Computed values

Formula, Method, Remark, Result
10^20.32 cm⁻³ Nb-doped MoSe2 from growth at 1100 °C and anion share 0.85, our DFT code (r2SCAN), -, log10 of the hole concentration in cm⁻³ 20.32; acceptor level above the valence band maximum 0.0840 eV; log10 concentration at the solubility limit (at./cm³) 20.93; supersaturation Δμ -0.387 eV
"magnesium-doped GaP containing 20 mol% InP, with a dopant concentration of 10^17 cm⁻³, after growth in 10^−1 bar of hydrogen at 850 °C and anion share 0.5 followed by annealing at 550 °C", VASP (PBEsol with hybrid band edges), -, log10 of the hole concentration in cm⁻³ 16.98; acceptor level above the valence band maximum 0.0380 eV; log10 of the compensating charge concentration in cm⁻³ 13.63; supersaturation Δμ -0.419 eV
"Cu- and Cl-doped ZnTe (N_Cu = 10^15.87 cm⁻³, N_Cl = 10^16 cm⁻³, T_growth = 1000 °C, anion share = 1)", our DFT code (r2SCAN), -, log10 of the hole concentration in cm⁻³ 19.47; acceptor level above the valence band maximum 0.0873 eV; log10 concentration at the solubility limit (at./cm³) 20.68; supersaturation Δμ -0.360 eV
"BAs doped to 10^18.5 cm⁻³ with beryllium, grown at 900 °C in 10^−3 bar of hydrogen with the anion chemical potential a fraction 0 of the way from the anion-poor to the anion-rich limit, and subsequently annealed at 575 °C", "HSE (25% exact exchange, 33% in cubic BN) defect energies in mass action", -, log10 of the hole concentration in cm⁻³ 18.36; supersaturation Δμ -0.278 eV
10^18.5 cm⁻³ Zn-doped AlP from growth at 1000 °C and anion share 1, VASP (PBEsol with hybrid band edges), an upper limit, log10 of the hole concentration in cm⁻³ 0.0000
GaAs doped with beryllium (10^19.85 cm⁻³) and tellurium (10^18.8 cm⁻³) and annealed at 475 °C following growth at 1000 °C in 10^−1 bar of hydrogen with anion share 0.65, HSE (33% exact exchange) defect energies in mass action, -, log10 of the hole concentration in cm⁻³ 19.81; log10 of the compensating charge concentration in cm⁻³ 18.48; supersaturation Δμ -0.189 eV
silicon grown at 750 °C under a hydrogen partial pressure of 10^0 bar with indium and tin concentrations of 10^18.7 and 10^20 cm⁻³ respectively, VASP (PBEsol with hybrid band edges), -, log10 of the hole concentration in cm⁻³ 18.14; log10 of the compensating charge concentration in cm⁻³ 13.16; supersaturation Δμ 0.782 eV
Be-doped CuGaS2 (10^19 cm⁻³) grown at 600 °C with an anion share of 1 and a Cu share of 0.9, VASP (PBEsol), -, log10 of the hole concentration in cm⁻³ 20.60; log10 of the compensating charge concentration in cm⁻³ 17.07; supersaturation Δμ -0.211 eV
10^17.6 cm⁻³ Be-doped GaSe from growth at 800 °C and anion share 0.75, VASP (PBEsol with hybrid band edges), -, log10 of the hole concentration in cm⁻³ 13.43; supersaturation Δμ -0.00201 eV
"Ge–35% Si alloy with gallium doping of 10^20.35 cm⁻³, grown at 900 °C and a hydrogen partial pressure of 10^0 bar", VASP (PBEsol with hybrid band edges), -, log10 of the hole concentration in cm⁻³ 20.35; acceptor level above the valence band maximum 0.0204 eV; supersaturation Δμ -0.0336 eV
Mg-doped CuInSe2 (10^19 cm⁻³) grown at 850 °C with an anion share of 1 and a Cu share of 1, VASP (PBEsol with hybrid band edges), -, log10 of the hole concentration in cm⁻³ 17.72; acceptor level above the valence band maximum 0.0386 eV; supersaturation Δμ -0.587 eV
10^19.3 cm⁻³ Zn-doped GaAs from growth at 550 °C and anion share 0.3, VASP (PBEsol with hybrid band edges), -, log10 of the hole concentration in cm⁻³ 19.28; acceptor level above the valence band maximum 0.0223 eV; log10 of the compensating charge concentration in cm⁻³ 17.54; supersaturation Δμ 0.122 eV